Computed values

TASK on r²SCAN+rVV10 geometries run on HfS2 (P-3m1) with P on 2.08% of the S sites (6.2×10²⁰ cm⁻³), bulk layered compound, periodic impurities in the neutral charge state, lattice vectors from r2SCAN+rVV10 before doping, SOC off (remark: not checked against measurements; the valence band edge is ill-defined) finished: calculated mean energy of the minority-spin impurity band in the gap (above the valence band edge) = 0.62 eV, calculated bottom of the minority-spin impurity band in the gap (above the valence band edge) = 0.57 eV, calculated top of the minority-spin impurity band in the gap (above the valence band edge) = 0.67 eV, filling of the minority-spin impurity band in the gap = 0.0 %, share on P of the minority-spin impurity band in the gap = 37 %, share on P's neighbors of the minority-spin impurity band in the gap = 20 %
r²SCAN on r²SCAN+rVV10 geometries run on 2H-MoS2 (P63/mmc) with a substitutional Fe_Mo density of 7.7×10²⁰ cm⁻³ (4.17% of the Mo sublattice), bulk van der Waals crystal, ordered neutral dopants, lattice fixed at undoped-host r2SCAN+rVV10 values, mm2 (C2v) site, without spin-orbit coupling (remark: not checked against measurements; another form is close in energy, and other methods may prefer it) finished: calculated mean energy of the minority-spin impurity band in the gap (above the valence band edge) = 0.84 eV, calculated bottom of the minority-spin impurity band in the gap (above the valence band edge) = 0.49 eV, calculated top of the minority-spin impurity band in the gap (above the valence band edge) = 0.96 eV, filling of the minority-spin impurity band in the gap = 0.0 %, share on Fe of the minority-spin impurity band in the gap = 44 %, share on Fe's neighbors of the minority-spin impurity band in the gap = 10 %
HSE06 on r²SCAN geometries run on Si (Fd-3m) with Mg on 1.56% of the Si sites (7.7×10²⁰ cm⁻³), periodic array of neutral dopants, at the undoped r2SCAN lattice, no spin-orbit coupling (remark: not checked against measurements; its carriers are neither clearly free nor bound; the valence band edge is ill-defined) finished: calculated mean energy of the minority-spin impurity band in the gap (above the valence band edge) = 0.61 eV, calculated bottom of the minority-spin impurity band in the gap (above the valence band edge) = 0.43 eV, calculated top of the minority-spin impurity band in the gap (above the valence band edge) = 0.73 eV, filling of the minority-spin impurity band in the gap = 0.0 %, share on Mg of the minority-spin impurity band in the gap = 6 %, share on Mg's neighbors of the minority-spin impurity band in the gap = 38 %
HSE06 on r²SCAN geometries run on InGaZnO4 (R3m) with Te on 11.1% of the Ga sites (1.4×10²¹ cm⁻³), crystal with Ga and Zn in separate layers, periodic array of neutral dopants, at the undoped r2SCAN lattice, site symmetry m, no spin-orbit coupling (remark: not checked against measurements; another form is close in energy, and other methods may prefer it) finished: calculated mean energy of the minority-spin impurity band in the gap (above the valence band edge) = 0.97 eV, calculated bottom of the minority-spin impurity band in the gap (above the valence band edge) = 0.70 eV, calculated top of the minority-spin impurity band in the gap (above the valence band edge) = 1.04 eV, filling of the minority-spin impurity band in the gap = 100 %, share on Te of the minority-spin impurity band in the gap = 25 %, share on Te's neighbors of the minority-spin impurity band in the gap = 55 %
TASK on r²SCAN geometries run on F-43m AlSb with [Si_Al] = 1.1×10²¹ cm⁻³ (6.25% of Al sites), periodic impurity array (q = 0), undoped r2SCAN+rVV10 latt. params., w/o SOC (remark: not checked against measurements) finished: calculated mean energy of the minority-spin impurity band in the gap (above the valence band edge) = 2.06 eV, calculated bottom of the minority-spin impurity band in the gap (above the valence band edge) = 1.66 eV, calculated top of the minority-spin impurity band in the gap (above the valence band edge) = 2.20 eV, filling of the minority-spin impurity band in the gap = 9 %, share on Si of the minority-spin impurity band in the gap = 20 %, share on Si's neighbors of the minority-spin impurity band in the gap = 44 %
TASK on r²SCAN geometries run on Sn-substituted InP (F-43m, 3.12% Sn occupancy on the P site, 6.1×10²⁰ cm⁻³), periodic impurity array (q = 0), undoped r2SCAN+rVV10 latt. params., w/o SOC (remark: not checked against measurements; its carriers are neither clearly free nor bound; the valence band edge is ill-defined) finished: calculated mean energy of the minority-spin impurity band in the gap (above the valence band edge) = 0.23 eV, calculated bottom of the minority-spin impurity band in the gap (above the valence band edge) = 0.10 eV, calculated top of the minority-spin impurity band in the gap (above the valence band edge) = 0.38 eV, filling of the minority-spin impurity band in the gap = 57 %, share on Sn of the minority-spin impurity band in the gap = 24 %, share on Sn's neighbors of the minority-spin impurity band in the gap = 19 %
r2SCAN run on F-43m AlSb with [C_Al] = 1.1×10²¹ cm⁻³ (6.25% of Al sites), periodic impurity array (q = 0), undoped r2SCAN+rVV10 latt. params., w/o SOC (remark: not checked against measurements) finished: calculated mean energy of the minority-spin impurity band in the gap (above the valence band edge) = 0.77 eV, calculated bottom of the minority-spin impurity band in the gap (above the valence band edge) = 0.34 eV, calculated top of the minority-spin impurity band in the gap (above the valence band edge) = 0.89 eV, filling of the minority-spin impurity band in the gap = 28 %, share on C of the minority-spin impurity band in the gap = 16 %, share on C's neighbors of the minority-spin impurity band in the gap = 48 %
LAK on r²SCAN geometries run on MgZnO2 (Pmc2₁) with 12.5% Nb substitution for Zn (2.6×10²¹ cm⁻³), ordered alloy host, neutral dopants in a periodic supercell, lattice fixed at undoped r2SCAN values, C_s site, without spin-orbit coupling (remark: not checked against measurements; the host is distorted throughout the cell; another form is close in energy, and other methods may prefer it) finished: calculated mean energy of the minority-spin impurity band in the gap (above the valence band edge) = 2.79 eV, calculated bottom of the minority-spin impurity band in the gap (above the valence band edge) = 2.21 eV, calculated top of the minority-spin impurity band in the gap (above the valence band edge) = 2.99 eV, filling of the minority-spin impurity band in the gap = 100 %, share on Nb of the minority-spin impurity band in the gap = 3 %, share on Nb's neighbors of the minority-spin impurity band in the gap = 2 %